First-principles data

out-diffusion of nitrogen at the stepped (321) surface of molybdenum, most weakly bound atom of a 10.8 atoms/nm² N adlayer (6 per cell), the rest remaining adsorbed, from its most stable site at a depth of 2.15–4.3 Å to its most stable subsurface site within 2.15 Å of the surface by rev-vdW-DF2 + harmonic transition-state theory (remark: not checked against measurements; a whole plane shifted sideways, so it may depend on the slab's size) → log10 of the rate constant in s⁻¹ (200 °C) -0.9, log10 of the rate constant in s⁻¹ (300 °C) 1.6, log10 of the rate constant in s⁻¹ (400 °C) 3.3
inward diffusion of O at the Si-terminated ZrSi2(021) surface, axes c < a < b, 1.6 O atoms/nm², from its most stable site on the surface to that up to 2.58 Å deep by rev-vdW-DF2 + harmonic transition-state theory (remark: not checked against measurements; a lower route may have been missed) → log10 of the rate constant in s⁻¹ (200 °C) -16.1, log10 of the rate constant in s⁻¹ (300 °C) -11.0, log10 of the rate constant in s⁻¹ (400 °C) -7.4
inward diffusion of H at the Rh(100) surface, the most weakly bound atom of an adsorbed layer of 10.4 H atoms/nm² (6 per cell), with the others left on the surface, from its most stable site on the surface to that up to 2.15 Å deep, no tunneling by BEEF-vdW + harmonic transition-state theory on rescaled rev-vdW-DF2 geometries and vibrations (remark: not checked against measurements; the saddle leads to a state with another adatom moved) → log10 of the rate constant in s⁻¹ (200 °C) 2.7, log10 of the rate constant in s⁻¹ (300 °C) 4.5, log10 of the rate constant in s⁻¹ (400 °C) 5.8
inward hopping of H at the Ru (10-10) facet, most weakly bound H of a 10.1 atoms/nm² adlayer (7 per cell), others left on the surface, from its most stable site ≤2.15 Å deep to the most stable one 2.15–4.3 Å deep, no tunneling by r2SCAN+rVV10 + harmonic transition-state theory on rescaled rev-vdW-DF2 geometries and vibrations (remark: not checked against measurements; the saddle leads to a state with another adatom moved) → log10 of the rate constant in s⁻¹ (200 °C) 5.2, log10 of the rate constant in s⁻¹ (300 °C) 6.5, log10 of the rate constant in s⁻¹ (400 °C) 7.5
inward diffusion of F at the Ir(111) surface, the most weakly bound atom of an adsorbed layer of 10.3 F atoms/nm² (6 per cell), with the others left on the surface, from its most stable site on the surface to that 2.15 to 4.3 Å deep by r2SCAN+rVV10 + harmonic transition-state theory on rescaled rev-vdW-DF2 geometries and vibrations (remark: not checked against measurements; rough, as the saddle is mainly a motion of other atoms; the saddle leads to a state with a displaced host atom) → log10 of the rate constant in s⁻¹ (200 °C) -54.3, log10 of the rate constant in s⁻¹ (300 °C) -42.6, log10 of the rate constant in s⁻¹ (400 °C) -34.5
Si4O5N2 (amorphous), reaction Si-N + HCl → Si-Cl + H-N of one molecule with one Si-N bond, single representative site, d(Si–N) = 1.73 Å, attacked Si coordination: 2 O + 2 N, leaving N coordination: 3 Si, ∠Si–N–Si = 123° and 125° to the breaking bond by transition-state theory on r2SCAN+rVV10 (remark: not checked against measurements; a learned potential made the glass; may be several orders of magnitude too high; rough, as the saddle's unstable mode wasn't resolved; the attacked bond doesn't fully break; a higher saddle may lie on the way; no tunnelling or back reaction) → log10 of the rate constant in s⁻¹ (once the molecule is beside the bond, 25 °C) 0.9, log10 of the rate per bond in s⁻¹ (in equilibrium with the gas at 1 bar, 25 °C) -14.2
O ingress at the Al-terminated (100) face of RuAl, initial state: most stable surface site, final state: most stable subsurface site down to 2.15 Å, moving atom: the most weakly adsorbed of 7 O per cell (9.8 nm⁻²), others remain adsorbed by r2SCAN+rVV10 + harmonic transition-state theory on rescaled rev-vdW-DF2 geometries and vibrations (remark: not checked against measurements; the layer reconstructs the surface, and other reconstructions may be lower; a whole plane shifted sideways, so it may depend on the slab's size; rough, as the saddle is mainly a motion of other atoms; the saddle leads to a state with another adatom moved) → log10 of the rate constant in s⁻¹ (200 °C) 0.4, log10 of the rate constant in s⁻¹ (300 °C) 2.6, log10 of the rate constant in s⁻¹ (400 °C) 4.1
H-free amorphous silicon oxycarbide with 9 at.% C (Si42C10O64 model), reaction Si-C + HCl → Si-Cl + H-C of one molecule with one Si-C bond, one low-product-energy Si–C bond of 1.88 Å, attacked Si with 3 O and 1 C neighbours, leaving C with 4 Si neighbours, bond angles of 108°, 110° and 128° to it at the leaving C by transition-state theory on r2SCAN+rVV10 (remark: not checked against measurements; the glass is a bond-switching model; other bonds change too; may be several orders of magnitude too high; the highest of 2 saddles; no tunnelling or back reaction) → log10 of the rate constant in s⁻¹ (once the molecule is beside the bond, 25 °C) -42.6, log10 of the rate per bond in s⁻¹ (in equilibrium with the gas at 1 bar, 25 °C) -42.8